Computed values

Task: estimate the PBEsol result for Ru3Ir (Imm2, #44) (-0.8% isotropic strain within the (100) plane).
Answer: lattice parameter a 2.713 Å, b 8.471 Å, c-axis lattice parameter 4.641 Å, D_calc 15.43 g/cm3, average nearest-neighbor distance 2.624 Å and minimum first-shell distance around Ru 2.623 Å